Computed values

According to r²SCAN, GdWO4Cl in C2/m has a mean vibrational wavenumber of the Gd sublattice of 127 cm-1, a mean vibrational wavenumber of the W sublattice of 205 cm-1, a mean vibrational wavenumber of the O sublattice of 446 cm-1 and a mean vibrational wavenumber of the Cl sublattice of 159 cm-1.
According to r²SCAN, Al2S3 in Cc (at 600 K) has a lattice heat conductivity of 4.3 W/mK, a lattice thermal conductivity κ_l in the absence of isotopic disorder of 4.3 W/mK, a lattice thermal conductivity including grain-boundary scattering (100 nm grains) of 3.0 W/mK, a lattice thermal diffusivity of 2.4 mm²/s, a C_V/V of 1.80 MJ/(m³ K) and an anharmonic phonon line width in % of frequency (heat-capacity-weighted average) of 2.1.